Computed values

At the PBEsol level, a neutral Al-on-Sb antisite in Al8P3As4Sb (Pm) (64-atom cell, from the pure elements) shows an E_f of 1.9 eV.

At the PET-OMat-S (machine-learned potential) level, a neutral yttrium vacancy in Y3PdNiCuAl3 (P3, trigonal) (27-atom host supercell, chemical potentials taken from the elemental phases) shows an E_f of 3.1 eV.

At the MACE-MPA-0 (machine-learned potential) level, a neutral copper vacancy (5-fold site) in MgLa2Cu3Zn4 (P-4m2, tetragonal) (30-atom host supercell, chemical potentials taken from the elemental phases) shows an E_f of 0.7 eV.

According to SG4, a neutral molybdenum-on-zirconium antisite defect (site 2 of 2) in Zr3Nb2MoN6 (P-6m2, hexagonal) (48-atom host supercell, chemical potentials taken from the elemental phases) (remark: doubtful: it includes the strain energy of another functional's geometry) has an E_f of 2.5 eV.

According to LDA, a neutral indium vacancy (next to 4 P) in In3Ga3P4As2 (Pmm2, orthorhombic) (24-atom host supercell, chemical potentials taken from the elemental phases) (remark: doubtful: it includes the strain energy of another functional's geometry) has an E_f of 4.4 eV.

According to PBEsol, a neutral barium-on-strontium antisite defect in BaSrZnAl (R3m, rhombohedral) (28-atom host supercell, chemical potentials taken from the elemental phases) has an E_f of 0.0 eV.

At the mBEEF level, a neutral Te interstitial in Li2YBiTe4 (P2/m) (32-atom cell, from the pure elements) (remark: doubtful: it includes the strain energy of another functional's geometry) shows an E_f of 1.3 eV.

According to PBEsol, a neutral gallium-on-yttrium antisite defect in YScGa (P4/nmm, tetragonal) (24-atom host supercell, chemical potentials taken from the elemental phases) has an E_f of 1.0 eV.

At the PBEsol level, a neutral K vacancy (site 3 of 3) in RbK3Ag2Sb2 (Pm) (32-atom cell, from the pure elements) shows an E_f of 1.7 eV.

According to r2SCAN-L, a neutral lanthanum vacancy in SrLaCoH6 (F-43m, cubic) (36-atom host supercell, chemical potentials taken from the elemental phases) (remark: doubtful: it includes the strain energy of another functional's geometry) has an E_f of 1.9 eV.

At the HSE06 level, a neutral magnesium-on-lanthanum antisite defect in CaMg2LaAg4 (R-3m, rhombohedral) (32-atom host supercell, chemical potentials taken from the elemental phases) (remark: doubtful: it includes the strain energy of another functional's geometry) shows an E_f of 0.6 eV.

According to HSE06, a neutral zinc-on-cadmium antisite defect (site 1 of 3) in Cd6ZnS7 (I-4m2, tetragonal) (28-atom host supercell, chemical potentials taken from the elemental phases) has an E_f of -0.3 eV.

According to PET-OMat-S (machine-learned potential), a neutral S vacancy (site 6 of 10) in Hf2ZrNb2S10 (P3m1) (45-atom cell, from the pure elements) (remark: doubtful: it includes the strain energy of another functional's geometry) has an E_f of 2.8 eV.

According to r2SCAN, a neutral iron vacancy (next to 8 Ni and 4 Pt) in Fe4Pt3Ni9 (Cmmm, orthorhombic) (32-atom host supercell, chemical potentials taken from the elemental phases) has an E_f of 1.5 eV.

At the HSE06 level, a neutral oxygen vacancy (4-fold site) in Ag2In2GeO6 (C2/m, monoclinic) (33-atom host supercell, chemical potentials taken from the elemental phases) (remark: doubtful: it includes the strain energy of another functional's geometry) shows an E_f of 3.4 eV.

At the r2SCAN+SOC level, a neutral palladium-on-rhodium antisite defect in MgRh2PdB (P4/mmm, tetragonal) (30-atom host supercell, chemical potentials taken from the elemental phases) (remark: doubtful: it includes the strain energy of another functional's geometry) shows an E_f of -0.4 eV.

According to OFR2, a neutral germanium vacancy (site 4 of 6) in SnGe6Se3Te4 (Cm, monoclinic) (42-atom host supercell, chemical potentials taken from the elemental phases) (remark: doubtful: it includes the strain energy of another functional's geometry) has an E_f of 0.6 eV.

According to r2SCAN, a neutral C vacancy in AlMoCN (P3m1) (36-atom cell, from the pure elements) has an E_f of 0.8 eV.

At the MS-PBEl level, a neutral rhodium vacancy in Mg4RhNi (P4/mmm, tetragonal) (24-atom host supercell, chemical potentials taken from the elemental phases) (remark: doubtful: it includes the strain energy of another functional's geometry) shows an E_f of 1.6 eV.

At the PBEsol level, a neutral Hf vacancy in HfTi6Sn4 (R-3m) (44-atom cell, from the pure elements) shows an E_f of 2.5 eV.

According to PBEsol, a neutral native strontium interstitial in Cs2Sr2AsSb (P4mm, tetragonal) (24-atom host supercell, chemical potentials taken from the elemental phases) has an E_f of 1.4 eV.

According to PBEsol, a neutral zinc vacancy in Pd3CuZn (Cmcm, orthorhombic) (30-atom host supercell, chemical potentials taken from the elemental phases) has an E_f of 2.7 eV.

According to HSE06, a neutral oxygen vacancy (next to 1 Ga and 1 Ge) in Sr3Ga3Ge2TaO14 (P321, trigonal) (46-atom host supercell, chemical potentials taken from the elemental phases) (remark: doubtful: it includes the strain energy of another functional's geometry) has an E_f of 3.9 eV.

At the r2SCAN level, neutral interstitial boron in Mg3RhAl3Si2 (P31m, trigonal) (54-atom host supercell, chemical potentials taken from the elemental phases) shows an E_f of 0.9 eV.

According to SCAN+rVV10, a neutral oxygen vacancy in CsGeO6I (P312, trigonal) (27-atom host supercell, chemical potentials taken from the elemental phases) (remark: doubtful: it includes the strain energy of another functional's geometry) has an E_f of 1.8 eV.

According to r2SCAN, a neutral oxygen vacancy (site 2 of 3) in NbTi3O8 (C2/m, monoclinic) (36-atom host supercell, chemical potentials taken from the elemental phases) has an E_f of 5.7 eV.

According to BEEF-vdW, neutral interstitial nitrogen in Ta2VPd9 (P4/mmm, tetragonal) (24-atom host supercell, chemical potentials taken from the elemental phases) (remark: not the ground state; doubtful: it includes the strain energy of another functional's geometry) has an E_f of 0.8 eV.

According to HSE06, a neutral Ge-on-Sn antisite in SnGe3Te4 (R3m) (32-atom cell, from the pure elements) (remark: doubtful: it includes the strain energy of another functional's geometry) has an E_f of 0.3 eV.

According to PBEsol, a neutral Sb vacancy (site 4 of 5) in In8As3Sb5 (R3m) (48-atom cell, from the pure elements) (remark: doubtful) has an E_f of 1.9 eV.

At the r2SCAN level, a neutral gallium-on-indium antisite defect (site 1 of 4) in In4Ga2N5As (P1, triclinic) (24-atom host supercell, chemical potentials taken from the elemental phases) shows an E_f of -0.8 eV.

At the r2SCAN+rVV10 level, a neutral cadmium vacancy (site 3 of 5) in Cd5ZnS2Se4 (Cm, monoclinic) (36-atom host supercell, chemical potentials taken from the elemental phases) shows an E_f of 4.0 eV.

According to r2SCAN+rVV10, a neutral S vacancy (site 5 of 7) in TiMo3S7Te (P3m1) (36-atom cell, from the pure elements) has an E_f of 3.4 eV.